wurtzite ZnO (space group P63mc), vacancy of Zn, charge -2 / r²SCAN (remark: such values missed their lab check, which had only other elements) / Zn 2p binding-energy shift from the defect-free crystal in the initial-state approximation (average of 2 atoms 3.1 Å from the defect center) -0.96 eV / Zn 2p binding-energy shift from the defect-free crystal in the initial-state approximation (average of 10 atoms 3.2 Å from the defect center) -0.97 eV